Ru(0001), with a quarter layer of O in hcp hollows (2×2), recoil ejection of Ru from the surface, kick along the outward normal to the Ru atom, which has 10 Ru-Ru and 1 Ru-O bonds to the surface and lies 1.14 Å below the highest atom, 1.01 nm² cell at 0 K, one trajectory after a recoil of 9.66 eV by r2SCAN molecular dynamics → maximum attractive force on the departing Ru atom 4.01 eV/Å, upward displacement of the Ru atom at maximum force 0.49 angstrom, θ_exit (from the surface normal, as the Ru comes clear) 14 deg, tangential kinetic energy of the ruthenium atom as it breaks free of the surface 0.04 eV, E_k(slab) when the Ru gets clear of the surface 0.51 eV, displacement of the most displaced slab atom as the ruthenium atom clears the surface 0.23 angstrom